Simulation summary

According to DFT-r2SCAN, ZnO (P63mc) (wurtzite structure, in shear on (10-10) along [-12-10], other stresses relaxed) has a shortest interatomic distance d(Zn–O) at the highest stress for pairs that were neighbours before straining of 1.98 Å and a d_max(Zn–O) at peak stress over pairs that are neighbors at zero strain of 1.99 Å.

According to PBE0-D3(BJ), gaseous Zn(acac)2(thf) (acac: acetylacetonato, thf: tetrahydrofuran) has a shortest Zn-O bond length (center to ligand) of 1.939 Å, a longest Zn–O distance from central atom to ligand of 2.353 Å, a partial charge on the central Zn from IAO population analysis of 1.53 e and a net atomic charge of the central zinc atom by Bader partitioning of 1.42 e.

At the PBE0-D3(BJ) level, gaseous Zn(acac)2(NHMe2) (acac: acetylacetonato) shows a shortest Zn-O bond length (center to ligand) of 1.970 Å, a longest Zn–O distance from central atom to ligand of 2.078 Å, a Zn-L bond length (L bound through N) of 2.112 Å, a partial charge on the central Zn from IAO population analysis of 1.52 e and a net atomic charge of the central zinc atom by Bader partitioning of 1.38 e.

At the PBE0-D3(BJ) level, gaseous Zn(acac)2(OH2) (acac: acetylacetonato) shows a shortest Zn-O bond length (center to ligand) of 1.928 Å, a longest Zn–O distance from central atom to ligand of 3.646 Å, a partial charge on the central Zn from IAO population analysis of 1.53 e and a net atomic charge of the central zinc atom by Bader partitioning of 1.39 e.